A neutral native nickel interstitial in tetragonal SrNiSi in P4/nmm (supercell size: 24 atoms, reference: pure elements) was studied in PBEsol, where its defect formation enthalpy ΔHf equals 0.6 eV.

A neutral Cs vacancy (6-fold site) in Cs4Fe2O5 in C2/c (44-atom cell, from the pure elements) was studied in PBEsol (remark: not the ground state), where its defect formation enthalpy ΔHf equals 1.6 eV.

Within r2SCAN, a neutral native thorium interstitial in monoclinic Rb2CaThSe4 in P2/m (supercell size: 32 atoms, reference: pure elements) is found to have a defect formation enthalpy ΔHf of 3.4 eV.

Within PET-OMat-S (machine-learned potential), a neutral Ti-on-Mo antisite in Ti2MoSi2 in P4/mbm (40-atom cell, from the pure elements) is found to have a defect formation enthalpy ΔHf of -0.2 eV.

A neutral Pd-on-Ni antisite in IrPdNi2Si2 in P4mm (24-atom cell, from the pure elements) was studied in r2SCAN, where its defect formation enthalpy ΔHf equals 0.5 eV.

Within HSE06, a neutral barium vacancy in hexagonal BaHfAs2 in P6_3/mmc (supercell size: 32 atoms, reference: pure elements) (remark: doubtful: it includes the strain energy of another functional's geometry) is found to have a defect formation enthalpy ΔHf of 3.8 eV.

A neutral phosphorus antisite on the gallium site in orthorhombic Ga2Al3P3Sb2 in Imm2 (supercell size: 30 atoms, reference: pure elements) was studied in PBEsol (remark: doubtful: it relaxed to a cell whose proportions differ from the given one's by over 8%), where its defect formation enthalpy ΔHf equals 2.1 eV.

Within LDA, a neutral potassium vacancy in cubic K2LiAlH6 in Fm-3m (supercell size: 40 atoms, reference: pure elements) (remark: doubtful: it includes the strain energy of another functional's geometry) is found to have a defect formation enthalpy ΔHf of 3.4 eV.

A neutral native selenium interstitial in monoclinic MgSc5Se6 in C2/m (supercell size: 36 atoms, reference: pure elements) was studied in r2SCAN+rVV10, where its defect formation enthalpy ΔHf equals 2.2 eV.

A neutral oxygen vacancy (3-fold site) in rhombohedral BaNiSe2O8 in R-3 (supercell size: 36 atoms, reference: pure elements) was studied in r2SCAN+rVV10, where its defect formation enthalpy ΔHf equals 1.3 eV.

Within r2SCAN, a neutral Al interstitial in Zn3Al2Sn3N8 in P-4 (32-atom cell, from the pure elements) is found to have a defect formation enthalpy ΔHf of 3.4 eV.

Within r2SCAN+D3(BJ), a neutral zirconium antisite on the titanium site in trigonal Zr2TiS6 in P-3m1 (supercell size: 36 atoms, reference: pure elements) is found to have a defect formation enthalpy ΔHf of -1.1 eV.